Compound; Functional; Remark; Intrinsic activation energy of the surface step, from the adsorbed reactant [eV]
elementary step cyclo[C(CC)CCC(CH)CHCH]* → cyclo[C(C)CCC(CC)CHCH]* + H* on the Ru(10-15) surface; optB88-vdW//rev-vdW-DF2; the same calculation in rev-vdW-DF2 missed its lab check; 0.92
loss of one H atom from adsorbed Mo(CH2CHCH2) to the Mo(111) surface, leaving Mo(CH2CCH2)* and H*; rev-vdW-DF2; this method missed its lab check; 0.77